Calculated properties

PBEsol predicts that TaSn2(0001) surface in P6422, hexagonal (12.3 Å film) has a calculated bandgap of 0.00 eV.

PBEsol+DMFT predicts that VGaO2 in R-3m has a calculated bandgap of 0.00 eV.

PBEsol gives SmOBr in P4/nmm, tetragonal a calculated bandgap of 0.00 eV.

TASK predicts that ScCr2Te4(001) surface in C2/m, monoclinic (12.2 Å film) has a calculated bandgap of 0.00 eV.

LDA predicts that PtSi in I4/mcm has a calculated bandgap of 0.00 eV. As measured, PtSi (phase not stated) has a band gap of 0 eV (metallic, no gap).

HSE06 predicts that MgZr2N3(001) surface in Pnma, orthorhombic (9.5 Å film) has a calculated bandgap of 0.00 eV.

PBEsol gives Ti3MoGa2(110) surface in P4/mmm, tetragonal (6.8 Å film) a calculated bandgap of 0.00 eV.

HSE06 predicts that Pd4Ge(100) surface in Cmmm, orthorhombic (8.0 Å film) has a calculated bandgap of 0.00 eV.

HSE06 gives SrBiO2Br(010) surface in P21/m, monoclinic (8.5 Å film) a calculated bandgap of 4.28 eV.

HISS gives Ca4AlGa3As4O4 in Cm a calculated bandgap of 2.68 eV.

HSE06 gives HfCoPt2(100) surface in I4/mmm, tetragonal (7.8 Å film) a calculated bandgap of 0.00 eV.

PBEsol predicts that In2PSb(100) surface in C2, monoclinic (10.9 Å film) has a calculated bandgap of 0.66 eV.

HISS predicts that Sc3RuAl3Sn2(10-10) surface in P-62m, hexagonal (6.0 Å film) has a calculated bandgap of 0.00 eV.

HSE06 gives the (101) surface of Nb3Si2 in P4/mbm (9.3 Å film) a calculated bandgap of 0.00 eV.

PBEsol predicts that FeCo2Ga4 in I4/mmm has a calculated bandgap of 0.00 eV.

HSE06 gives the (010) surface of Hf2TiMoN2 in Amm2 (7.5 Å film) a calculated bandgap of 0.00 eV.